Calculated properties

Ru7Pt (P-6m2) by GFN1-xTB (tight binding) => stiffness matrix element C44 30.17 GPa, Voigt-Reuss-Hill Poisson ratio ν_VRH 0.332, aggregate compressional wave velocity VP 4.667 km/s, transverse wave speed cT in a polycrystalline solid 2.340 km/s, Debye temperature ΘD from the average sound velocity 319.1 K
MgNa₂SiSe₄ (I4̄2m, No. 121), on the lattice of MgAg2SiSe4 by GGA-PBEsol (remark: doubtful) => stiffness matrix element C44 -111.4 GPa
RuNi₂Al₃ (P4/mmm, No. 123) by SevenNet-l3i5 (machine-learned potential) => stiffness matrix element C44 53.12 GPa, Voigt-Reuss-Hill Poisson ratio ν_VRH 0.356, aggregate compressional wave velocity VP 5.753 km/s, transverse wave speed cT in a polycrystalline solid 2.721 km/s, Debye temperature ΘD from the average sound velocity 391.0 K
Lu3MnFeSb3O14 (R-3m) by PET-OMat-S (machine-learned potential) (remark: not the ground state) => stiffness matrix element C44 99.12 GPa, Voigt-Reuss-Hill Poisson ratio ν_VRH 0.266, aggregate compressional wave velocity VP 6.117 km/s, transverse wave speed cT in a polycrystalline solid 3.455 km/s, Debye temperature ΘD from the average sound velocity 495.0 K
Ca₃Cu₂Hg₂P₄ (P3̄m1, No. 164) by PET-OMAD-S (machine-learned potential) => stiffness matrix element C44 14.21 GPa, Voigt-Reuss-Hill Poisson ratio ν_VRH 0.308, aggregate compressional wave velocity VP 4.177 km/s, transverse wave speed cT in a polycrystalline solid 2.199 km/s, Debye temperature ΘD from the average sound velocity 271.5 K
MgPb3Sn2Se6 (P3m1) by PET-OMat-S (machine-learned potential) => stiffness matrix element C44 35.67 GPa, Voigt-Reuss-Hill Poisson ratio ν_VRH 0.293, aggregate compressional wave velocity VP 3.382 km/s, transverse wave speed cT in a polycrystalline solid 1.829 km/s, Debye temperature ΘD from the average sound velocity 200.8 K
Ti₄RuAu (P4/mmm, No. 123) by MACE-MPA-0 (machine-learned potential) => stiffness matrix element C44 80.92 GPa, Voigt-Reuss-Hill Poisson ratio ν_VRH 0.317, aggregate compressional wave velocity VP 5.390 km/s, transverse wave speed cT in a polycrystalline solid 2.790 km/s, Debye temperature ΘD from the average sound velocity 367.4 K
NaInGeS₄ (I4̄, No. 82) by MACE-MPA-0+D3(BJ) (machine-learned potential) => stiffness matrix element C44 10.46 GPa, Voigt-Reuss-Hill Poisson ratio ν_VRH 0.364, aggregate compressional wave velocity VP 3.262 km/s, transverse wave speed cT in a polycrystalline solid 1.508 km/s, Debye temperature ΘD from the average sound velocity 171.3 K